{"formula": "hydroxylated monoclinic HfO2(-111), with 2.3 terminal OH and 2.3 bridging OH per nm²", "case": "surface O atom (bonded to 3 Hf, and to Zr of the adsorbate; 1.5 Å below the adsorbate-free surface's top heavy atom) beside the adsorbed product of the step O-H* + O-Zr(C5H5)(NMe2)2* → (O)2Zr(C5H5)(NMe2)* + HNMe2 (earlier: ZrCp(NMe2)3 binds at O-H and loses NMe2 as HNMe2), coverage 0.76 per nm²", "xc": "r2SCAN+rVV10", "remark": "the product may have lower forms", "smallest bonded O–Hf distance [Å]": 2.14, "length of the longest oxygen–hafnium bond [Å]": 2.22, "O–Zr bond length to the adsorbate [Å]": 2.45}